DFT results

Calculations on the aqueous cleavage of the Zn-O bond of Zn(OH)(H2O)2-OZn(OH)(H2O)2 (a cluster model of an oxide of In, Ga, Zn or Sn, such as IGZO or ITO) by oxalic acid (3 further explicit waters, etchant at 1 mol/L, a path on which the metal first binds the new group) with ωB97M-V/C-PCM//B3LYP-D4 (remark: this method missed its lab check; includes the metal's uptake of water; the metal may hold too few waters; forms with a further bridge, which can be much lower, were left out) yield a G(product complex) − G(separated reactants) at 25 °C of -88.0 kJ/mol.

Calculations on the aqueous cleavage of the Si-N bond of Si(OH)3-NHSiH3 (a cluster model of silicon nitride) by water (helped by ethylenediamine) (3 further explicit waters, etchant at 1 mol/L, associative path) with ωB97M-V/SMD//B3LYP-D4 (remark: this method missed its lab check) yield a G(product complex) − G(separated reactants) at 25 °C of -10.1 kJ/mol.

Calculations on the aqueous cleavage of the Si-N bond of SiF3-NHSiH3 (a cluster model of silicon nitride) by HF2⁻ (3 further explicit waters, etchant at 1 mol/L, associative path) with ωB97M-V/SMD//B3LYP-D4 (remark: this method missed its lab check) yield a G(product complex) − G(separated reactants) at 25 °C of -82.4 kJ/mol.

Calculations on the F⁻-facilitated Si–Si hydrolysis step in aqueous silicon etching (cluster model Si(OH)₃-SiH₃) (3 further explicit waters, etchant at 1 mol/L, associative path) with ωB97M-V/SMD//B3LYP-D4 (remark: this method missed its lab check) yield a G(product complex) − G(separated reactants) at 25 °C of -105.9 kJ/mol.

With ωB97M-V/SMD//B3LYP-D4, we obtain for the aqueous cleavage of the Si-O bond of Si(OSiH3)3-OH (a cluster model of SiO2) by H3PO4 (3 further explicit waters, etchant at 1 mol/L, associative path) (remark: this method missed its lab check) a G(product complex) − G(separated reactants) at 25 °C of 13.7 kJ/mol.

Calculations on the cleavage of the Si–Si bond in the Si cluster model SiH₂F-SiH₃ by aqueous F⁻ (3 further explicit waters, etchant at 1 mol/L, associative path) with r2SCAN-D4/SMD//B3LYP-D4 (remark: this method missed its lab check) yield a G(product complex) − G(separated reactants) at 25 °C of -99.3 kJ/mol.

With r2SCAN-D4/SMD//B3LYP-D4, we obtain for the splitting of the Ge–N bond of Ge(OH)₃-NHGe(OH)₃ (a molecular model of the oxidised surface of germanium nitride) on reaction with HF in water (3 further explicit waters, etchant at 1 mol/L, associative path) (remark: this method missed its lab check) a G(product complex) − G(separated reactants) at 25 °C of -21.0 kJ/mol.

Calculations on OH⁻-mediated Si–Sn bond scission in the SiGeSn model cluster Si(OH)₃-SnH₃ in water (3 further explicit waters, etchant at 1 mol/L, associative path) with PBE0-D3(BJ)/SMD//B3LYP-D4 (remark: this method missed its lab check) yield a G(product complex) − G(separated reactants) at 25 °C of -88.0 kJ/mol.

With r2SCAN-D4/SMD//B3LYP-D4, we obtain for H₃O⁺-assisted hydrolysis of Si(NH₂)₃–NHCH₃ (a cluster mimicking SiCN) at the Si–N bond in water (3 further explicit waters, etchant at 1 mol/L, associative path) (remark: this method missed its lab check) a G(product complex) − G(separated reactants) at 25 °C of -144.9 kJ/mol.

Calculations on HF-induced splitting of Si(OH)₃-NHBH₂ (SiBN model cluster) at its Si–N bond with H₃O⁺ as co-reactant under aqueous conditions (3 further explicit waters, etchant at 1 mol/L, its parts already together, associative path) with PBE0-D3(BJ)/SMD//B3LYP-D4 (remark: this method missed its lab check) yield a G(product complex) − G(separated reactants) at 25 °C of -45.8 kJ/mol.

Calculations on the H₃PO₄-assisted aqueous reaction Si(NHSiH₃)₂(OH)-OSiH₃ + H2O (Si–O cleavage, Si oxynitride cluster model) (3 further explicit waters, etchant at 1 mol/L, associative path) with ωB97M-V/C-PCM//B3LYP-D4 (remark: this method missed its lab check) yield a G(product complex) − G(separated reactants) at 25 °C of 43.1 kJ/mol.

With DLPNO-CCSD(T)/CBS//B3LYP-D4 plus ωB97M-V/SMD solvation, we obtain for the H₂O₂-induced oxidation in water of the Ga–As linkage in a Ga(OH)₂(H₂O)–AsH₂ cluster representing GaAs (3 further explicit waters, etchant at 1 mol/L, multistep oxidation) (remark: this method missed its lab check; includes the metal's uptake of water; the metal may hold too few waters) a G(product complex) − G(separated reactants) at 25 °C of -314.4 kJ/mol.